First-principles data

We ran r²SCAN on β-Ga2O3:I (C2/m) with [I] = 3.2×10²¹ cm⁻³ (5.56% of the O sites) (neutral dopant array, 3 Ga nearest neighbours (1 tetrahedral), unrelaxed cell (undoped r2SCAN lattice), SOC off) (remark: the same calculation in HSE06 missed its lab check) and found that its optical effective mass along a (undoped host with as many electrons in rigid bands) is 0.625 m_e, its optical effective mass along b (undoped host with as many electrons in rigid bands) is 0.583 m_e and its optical effective mass normal to a and b (undoped host with as many electrons in rigid bands) is 0.574 m_e.